{"formula": "Cu₃AuZn₄", "sg": "P4/mmm", "xc": "PBEsol", "lowest zone-center optical phonon frequency (negative if imaginary) [cm^-1]": 63.64}
{"formula": "γ-Si3N4", "sg": "Fd-3m", "case": "+4.5% uniaxial strain along [111]", "xc": "r²SCAN", "length of lattice vector a [Å]": 7.833, "density ρ [g cm⁻³]": 3.883, "⟨dNN⟩ [Å]": 1.823, "shortest N–X distance (X in the first shell) [Å]": 1.780, "largest N–ligand distance in the first coordination shell [Å]": 1.904, "mean ε_trans [%]": -0.315, "lab value": "Si3N4 (spinel-type high-pressure modification, Fd-3m): a = 7.738 Å; unstrained Si3N4 (γ, spinel, Fd-3m): density 4.03 g/cm³"}